diamond (carbon), $\mathrm{Al_{C}}$–$\mathrm{N_{C}}$ pair, charge -1, Cs symmetry, atom: the defect's N, with 2 C and 1 Al as neighbours by r²SCAN -> maximum eigenvalue of the atom's 3×3 on-site Hessian block (all other atoms frozen) 57.5 eV/Å², middle eigenvalue of the on-site force-constant matrix with all other atoms held fixed 51.6 eV/Å², on-site force constant along the softest direction (all other atoms fixed) 23.0 eV/Å²
zircon (ZrSiO$_{4}$), $\mathrm{P_{Si}}$ center, charge +1, D2d symmetry, atom: the defect's P, with 4 O as neighbours by r²SCAN -> maximum eigenvalue of the atom's 3×3 on-site Hessian block (all other atoms frozen) 73.8 eV/Å², middle eigenvalue of the on-site force-constant matrix with all other atoms held fixed 56.6 eV/Å², on-site force constant along the softest direction (all other atoms fixed) 56.5 eV/Å²